1. CuFe4AlS8 (R3m, no. 160): r2SCAN+DMFT at 600 K with no U on the anions and a fixed double counting light transmittance τv (metal film, thickness 10 nm, DMFT) 40 %, energy gap of the paramagnetic phase in the DMFT optical-response calculation 0.0 eV, DMFT optical spectral weight below 0.5 eV relative to band theory 86 %, optical absorption coefficient α at λ = 5000 nm (DMFT) 20.8 per μm, 5000 nm optical reflectivity within DMFT 79 %, solar absorptance αs of a planar surface (DMFT) 56 %
2. Li2Ba3Fe4As6 (C2/m, no. 12): r2SCAN+DMFT at 600 K with no U on the anions and a fixed double counting (remark: as a metal, which may be false) light transmittance τv (metal film, thickness 10 nm, DMFT) 46 %, energy gap of the paramagnetic phase in the DMFT optical-response calculation 0.0 eV, DMFT optical spectral weight below 0.5 eV relative to band theory 121 %, optical absorption coefficient α at λ = 5000 nm (DMFT) 13.4 per μm, 5000 nm optical reflectivity within DMFT 69 %, solar absorptance αs of a planar surface (DMFT) 59 %